| Crystal | System | Method | Remark | ²H quadrupole coupling C_Q (eQV_zz/h) [MHz] | Asymmetry parameter η of the electric field gradient tensor |
|---|---|---|---|---|---|
| amorphous InGaZnO4 of low density (5.53 g/cm³) | H atom (neighbours Ga at 1.56 Å (which has 3 O), In at 2.31 Å (4 O); nearest O at 2.58 and 2.76 Å) at an O vacancy holding one H (charge -1; as H on metal; the missing O was bonded to 1 In and 2 Ga; nearest metals Ga at 1.6 Å, In at 2.3 Å, Ga at 2.6 Å, Zn at 3.5 Å and Ga at 3.5 Å) | DFT-r2SCAN | such values missed their lab check, which had only other elements; a learned potential made the glass; metals trap two of the electrons, and in HSE06 such forms are almost never as stable as charge +1; includes a lasting rearrangement of the glass | 0.076 | 0.12 |